Compound, Symmetry, Theory, Direction-averaged hole mass m_h (harmonic mean) [m_e]
ZrY2N2S2, P-6m2, DFT-PBE, 0.261